First-principles data

a-InGaZnO4 (cooling rate 3 K/ps), O atom (of a hydroxyl; neighbours Zn at 1.97 Å (which has 4 O), Zn at 2.05 Å (4 O), In at 2.23 Å (6 O); H at 0.988 Å; 0.99 Å from the defect) at interstitial H (charge +1; as a hydroxyl; nearest metals In at 2.3 Å, Zn at 2.4 Å, Zn at 2.4 Å, Ga at 2.7 Å and In at 2.8 Å), 1 eV broadening, energy scale calibrated to ZnO's measured peak by LAK with a full core hole on r²SCAN geometries (remark: such values missed their lab check; a learned potential made the glass; includes a lasting rearrangement of the glass) -> onset of the O K-edge absorption (where the cross-section reaches 0.25 Mb) 533.75 eV, centroid of the O K-edge absorption (over 528 to 548 eV) 539.51 eV, peak energy of the O K-edge absorption (1st of 2 peaks) 537.5 eV, peak energy of the O K-edge absorption (2nd of 2 peaks) 539.2 eV
MoSe2 (2H polytype, P63/mmc) containing 6.7×10²⁰ Ta atoms per cm³ on 4.17% of its Mo lattice sites, bulk layered crystal, periodic array of neutral dopants, at the undoped r2SCAN+rVV10 lattice, no spin-orbit coupling by r²SCAN on r²SCAN+rVV10 geometries (remark: the same calculation in HSE06 missed its lab check) -> calculated change in the band gap on doping (between the host-like band edges) -0.027 eV
h-Al2Ti, with the a axis shorter than b by GGA-PBEsol (remark: not checked against measurements) -> squared Drude plasma energy (along a) 15.1 eV², squared Drude plasma energy (along b) 10.8 eV², squared Drude plasma energy (along c) 8.66 eV²
a-SiO2 with a surface OH coverage of 4.1 per nm², reaction O-H* + Hf(OiPr)4 → O-Hf(OiPr)3* + iPrOH (Hf(OiPr)4 = tetraisopropoxohafnium), 1.45 nm² cell by r²SCAN+rVV10 (remark: one patch of a glass that a learned potential made; the slab has a lower form) -> length of the new Hf-O bond in the product 1.96 Å
disilicon dinitride oxide (Cmc21), H interstitial, in the lowest form on its migration path by GGA-PBEsol (remark: a rival form or path lies close; not checked against measurements) -> relaxation volume (charge -1, Fermi level at the valence band top) 5.9 Å³, relaxation volume (charge -1, Fermi level at the conduction band bottom) -4.5 Å³
t-phase (P42/nmc) ZrO2(100) capacitor with shorted top and bottom W(110) electrodes, 8 cation planes thick, clamped to the polar phase's lattice, pseudocubic indices, fourfold axis in the plane along the polar phase's long axis, bcc W strained to fit the film, abrupt single-domain model by r²SCAN+rVV10 (remark: not checked against measurements) -> out-of-plane electric field in the film (magnitude) 0.5 MV/cm
the gas-phase reaction [YBr3]2 → 2 YBr3 by a collision-limit estimate on r²SCAN-D4//PBE0-D3(BJ) (remark: not checked against measurements) -> log10 of an upper bound on the high-pressure rate constant in s⁻¹ (200 °C) -3.2, log10 of an upper bound on the high-pressure rate constant in s⁻¹ (300 °C) 0.7, log10 of an upper bound on the high-pressure rate constant in s⁻¹ (400 °C) 3.4
stack of monoclinic HfO2(001) between TaC(001) electrodes, interface 2 by GGA-PBEsol (remark: one small model of the interface; the same calculation in HSE06 failed its lab check on electron barriers) -> hole barrier from the Fermi level to the oxide's VBM 3.45 eV
wurtzite GaN with Zn on 8.33% of the cation sites and O on 8.33% of the anion sites, stress-free, one quasi-random Ga44Zn4N44O4 cell, single domain by r²SCAN+rVV10 (remark: not checked against measurements) -> elastic constant C11 345 GPa, elastic constant C12 135 GPa, elastic constant C13 100 GPa, elastic constant C33 383 GPa, elastic constant C44 90 GPa
gas-phase addition of BH3 to MoO2Br2 to form MoH(O)(BH2O)Br2 by PBE0-D3(BJ)//ωB97X-D3(BJ) (remark: not checked against measurements) -> reaction enthalpy at 298 K -96.9 kJ/mol
an isolated pair of neutral Al and Tc atoms, lowest electronic state found, relative to the separate atoms by scalar-relativistic ωB97M-V (remark: not checked against measurements) -> interaction energy (1.1 Å apart) 62.19 eV, interaction energy (1.2 Å apart) 39.79 eV, interaction energy (1.3 Å apart) 25.28 eV, interaction energy (1.4 Å apart) 15.85 eV, interaction energy (1.5 Å apart) 9.424 eV, interaction energy (1.6 Å apart) 5.212 eV
gas-phase reaction ZrF(NMe2)3 → ZrF(NMe2)2 + NMe2 by ωB97M(2)//PBE0-D3(BJ) (remark: not checked against measurements) -> bond dissociation enthalpy at 298 K 371.2 kJ/mol
the aqueous conversion of [La(C2H6O7P2)(H2O)6]⁺ (square antiprismatic, singlet, ligand bound by 2 phosphoryl O, protonated at alcohol O and phosphoryl O ×2) to [La(C2H6O7P2)(H2O)5]⁺ (capped octahedral, singlet, ligand bound by 2 phosphoryl O, protonated at alcohol O and phosphoryl O ×2), balanced by liquid water; ligand, in any protonation state: 1-hydroxyethane-1,1-diphosphonate by PBE0-D3(BJ)/SMD//B3LYP-D4 with no outer waters (remark: not checked against measurements) -> standard Gibbs energy change at 25 °C -4.3 kJ/mol
Si0.5Ge0.5(100)-(2×1), with one H on each dimer atom, after replacing 4.9 H per nm² by F, 1.23 nm² cell by r²SCAN+rVV10 (remark: a rebuilt layer, which a real surface needn't reach; one random arrangement of the alloy) -> mean Bader charge before the modification (lifted surface Si bonded to 3 F of the added atoms) 0.96 e, mean Bader charge after the modification (lifted surface Si bonded to 3 F of the added atoms) 2.60 e
boron nitride (F-43m), Si-on-B substitution, in its lowest form at each charge by HSE (remark: not checked against measurements) -> change in formation energy at a hydrostatic volume change of -1.5% (charge +1, Fermi level at the valence band top) 260 meV, change in formation energy at a hydrostatic volume change of +1.5% (charge +1, Fermi level at the valence band top) -252 meV, change in formation energy at -2% biaxial strain in the (001) plane in the most favourable orientation (charge +1, Fermi level at the valence band top) 648 meV, change in formation energy at +2% biaxial strain in the (001) plane in the most favourable orientation (charge +1, Fermi level at the valence band top) -340 meV, change in formation energy at -1% strain under uniaxial stress along [110] in the most favourable orientation (charge +1, Fermi level at the valence band top) 189 meV, change in formation energy at +1% strain under uniaxial stress along [110] in the most favourable orientation (charge +1, Fermi level at the valence band top) -86 meV
hydrogen interstitial defect in amorphous In-Ga-Zn oxide of metal composition In:Ga:Zn = 2:1:2, 161-atom sample no. 5 by HSE06 (relaxed in HSE06) + transition-state theory with r²SCAN prefactors (remark: a learned potential made the glass; the activation energy is too high, to judge by measurements) -> activation energy of the defect's diffusivity (charge +1, 100 to 400 °C) 1.38 eV, log10 of the diffusivity's Arrhenius prefactor in cm²/s (charge +1, 100 to 400 °C) -1.3